Crystal & Space group & Case & Theory & Remark & Result \\
\hline
wurtzite GaN & No. 186 & Na-for-Ga substitution, N↑ − N↓ equivalent to 2 μB at q = 0 and 1 μB at q = -1 & DD-r²SCAN + one-dimensional multiphonon theory with HSE06 coupling & from an extrapolated curve; other routes probably dominate; depends on where the coupling is taken; such values missed their lab check badly, and real capture can be far faster & direct multiphonon capture cross-section at 300 K (hole capture at charge -1) 3.9e-16 cm² \\
InGaZnO$_{4}$ & No. 10 & pair made of an Al-for-Ga substitution and a vacancy on the O sublattice, cation-ordered structure, O site coordinated by 1 Ga + 3 In, average distance 2.15 Å, total magnetic moment 1 μB for q = +1 and 0 μB for q = 0, metastable configuration for q = 0 & HISS + one-dimensional multiphonon theory with HSE06 coupling & one charge is never the lowest (negative U); the pair isn't bound at some charges; near or past the s-wave limit, so it only shows fast capture; such values missed their lab check badly, and real capture can be far faster & direct multiphonon capture cross-section at 300 K (electron capture at charge +1) 8.2e-13 cm² \\
monoclinic HfO$_{2}$ & - & Se-for-O substitution, at the O site with 3 Hf neighbors (average distance 2.08 Å), spin moment 0 μB in the +2 charge state and 1 μB in the +1 charge state & DD-r²SCAN + one-dimensional multiphonon theory with HSE06 coupling & it has rearranged away from the named sites; a lower electronic state was found; one charge is never the lowest (negative U); the host also self-traps holes; depends on where the coupling is taken; such values missed their lab check badly, and real capture can be far faster & direct multiphonon capture cross-section at 300 K (hole capture at charge +1) 2.6e-19 cm² \\
Si-I & - & Sn-vacancy complex, N↑ − N↓ equivalent to 1 μB at q = -1 and 0 μB at q = -2 & HISS + one-dimensional multiphonon theory with HSE06 coupling & it has rearranged away from the named sites; other routes probably dominate; such values missed their lab check badly, and real capture can be far faster & direct multiphonon capture cross-section at 300 K (electron capture at charge -1) 6.4e-19 cm² \\
4H-SiC & P63mc & Hg on Si's site, on the hexagonal site of Si, net spin 3 μB at charge +1 and 2 μB at charge 0 & r²SCAN + one-dimensional multiphonon theory with HSE06 coupling & other routes probably dominate; such values missed their lab check badly, and real capture can be far faster & direct multiphonon capture cross-section at 300 K (hole capture at charge 0) 7.8e-18 cm² \\
zinc blende Si$_{0.5}$Ge$_{0.5}$ & No. 216 & interstitial F atom, ordered alloy, total magnetic moment 0 μB for q = +1 and 1 μB for q = 0 & HISS + one-dimensional multiphonon theory with HSE06 coupling & the same atoms are lower as another defect; one charge is never the lowest (negative U); such values missed their lab check badly, and real capture can be far faster & direct multiphonon capture cross-section at 300 K (hole capture at charge 0) 5.3e-21 cm² \\
cubic Y2O3 & Ia-3 & vacancy of O, net spin 1 μB at charge +1 and 0 μB at charge 0 & r²SCAN + one-dimensional multiphonon theory with HSE06 coupling & other routes probably dominate; such values missed their lab check badly, and real capture can be far faster & direct multiphonon capture cross-section at 300 K (electron capture at charge +1) 6.3e-14 cm² \\
diamond-cubic Ge & - & N-vacancy complex, N↑ − N↓ equivalent to 0 μB at q = -1 and 1 μB at q = -2 & DD-r²SCAN + one-dimensional multiphonon theory with HSE06 coupling & the spin is unsure; depends on the cell's size; other routes probably dominate; such values missed their lab check badly, and real capture can be far faster & direct multiphonon capture cross-section at 300 K (electron capture at charge -1) 3.6e-18 cm² \\
α-quartz SiO$_{2}$ & - & vanadium-for-Si substitution, N↑ − N↓ equivalent to 1 μB at q = 0 and 2 μB at q = -1 & HSE06 + one-dimensional multiphonon theory & such values missed their lab check badly, and real capture can be far faster & direct multiphonon capture cross-section at 300 K (electron capture at charge 0) 1.7e-19 cm²; direct multiphonon capture cross-section at 150 K (electron capture at charge 0) 9.9e-20 cm²; direct multiphonon capture cross-section at 450 K (electron capture at charge 0) 4.3e-19 cm²; direct multiphonon capture coefficient at 300 K (electron capture at charge 0) 2.9e-12 cm³/s; activation energy of the capture cross-section near 300 K (electron capture at charge 0) 0.04 eV \\
ZB InP & - & Ir-for-In substitution, N↑ − N↓ equivalent to 1 μB at q = +1 and 2 μB at q = 0 & HSE06 + one-dimensional multiphonon theory & the spin is unsure; from an extrapolated curve; other routes probably dominate; such values missed their lab check badly, and real capture can be far faster & direct multiphonon capture cross-section at 300 K (electron capture at charge +1) 2.5e-24 cm²; direct multiphonon capture cross-section at 450 K (electron capture at charge +1) 2.2e-23 cm²; direct multiphonon capture coefficient at 300 K (electron capture at charge +1) 1e-16 cm³/s; activation energy of the capture cross-section near 300 K (electron capture at charge +1) 0.15 eV; direct multiphonon capture cross-section at 300 K (hole capture at charge 0) 3.4e-19 cm²; direct multiphonon capture cross-section at 150 K (hole capture at charge 0) 3.6e-21 cm² \\
beta-Si$_{3}$N$_{4}$ & - & Ge-for-N substitution, at the N site with 3 Si neighbors (average distance 1.73 Å), spin moment 0 μB in the +1 charge state and 1 μB in the 0 charge state & HSE06 + one-dimensional multiphonon theory & one charge is never the lowest (negative U); from an extrapolated curve; other routes probably dominate; depends on where the coupling is taken; such values missed their lab check badly, and real capture can be far faster & direct multiphonon capture cross-section at 300 K (electron capture at charge +1) 4.9e-15 cm²; direct multiphonon capture cross-section at 150 K (electron capture at charge +1) 5e-15 cm²; direct multiphonon capture cross-section at 450 K (electron capture at charge +1) 6.1e-15 cm²; direct multiphonon capture coefficient at 300 K (electron capture at charge +1) 6.7e-08 cm³/s; activation energy of the capture cross-section near 300 K (electron capture at charge +1) 0.01 eV \\
c-In$_{2}$O$_{3}$ & - & vacancy on the In sublattice, at the In site with 6 O neighbors (average distance 2.19 Å), spin moment 2 μB in the +1 charge state and 1 μB in the 0 charge state & r²SCAN + one-dimensional multiphonon theory with HSE06 coupling & the same atoms are lower as another defect; the host also self-traps holes; such values missed their lab check badly, and real capture can be far faster & direct multiphonon capture cross-section at 300 K (hole capture at charge 0) 6.9e-16 cm² \\
beta-Ga$_{2}$O$_{3}$ & No. 12 & interstitial Ga, N↑ − N↓ equivalent to 1 μB at q = +2 and 0 μB at q = +1 & HSE06 + one-dimensional multiphonon theory & one charge is never the lowest (negative U); from an extrapolated curve; near or past the s-wave limit, so it only shows fast capture; such values missed their lab check badly, and real capture can be far faster & direct multiphonon capture cross-section at 300 K (electron capture at charge +2) 4.3e-12 cm²; direct multiphonon capture cross-section at 150 K (electron capture at charge +2) 8.8e-12 cm²; direct multiphonon capture cross-section at 450 K (electron capture at charge +2) 2.8e-12 cm²; direct multiphonon capture coefficient at 300 K (electron capture at charge +2) 9.7e-05 cm³/s; activation energy of the capture cross-section near 300 K (electron capture at charge +2) -0.03 eV \\
w-AlN & - & Zn-for-Al substitution, N↑ − N↓ equivalent to 1 μB at q = 0 and 0 μB at q = -1 & DD-r²SCAN + one-dimensional multiphonon theory with HSE06 coupling & from an extrapolated curve; near or past the s-wave limit, so it only shows fast capture; such values missed their lab check badly, and real capture can be far faster & direct multiphonon capture cross-section at 300 K (hole capture at charge -1) 2.6e-14 cm² \\
alpha-Al2O3 & R-3c & interstitial Ir, net spin 0 μB at charge +1 and 1 μB at charge 0 & HISS + one-dimensional multiphonon theory with HSE06 coupling & one charge is never the lowest (negative U); depends on where the coupling is taken; such values missed their lab check badly, and real capture can be far faster & direct multiphonon capture cross-section at 300 K (electron capture at charge +1) 1e-14 cm² \\
monoclinic ZrO2 & P21/c & S on O's site, on the O site with 3 Zr neighbours at a mean 2.09 Å, net spin 0 μB at charge +4 and 1 μB at charge +3 & HISS + one-dimensional multiphonon theory with HSE06 coupling & it has rearranged away from the named sites; one charge is never the lowest (negative U); a lower electronic state was found; one vibration describes it poorly; other routes probably dominate; depends on where the coupling is taken; such values missed their lab check badly, and real capture can be far faster & direct multiphonon capture cross-section at 300 K (electron capture at charge +4) 3.8e-18 cm² \\
zinc blende GaAs & No. 216 & interstitial Ir atom, overall spin moment 2 μB when the defect charge is +1, 1 μB when it is 0, metastable arrangement when it is +1 & HISS + one-dimensional multiphonon theory with HSE06 coupling & the spin is unsure; from an extrapolated curve; such values missed their lab check badly, and real capture can be far faster & direct multiphonon capture cross-section at 300 K (hole capture at charge 0) 4.9e-15 cm² \\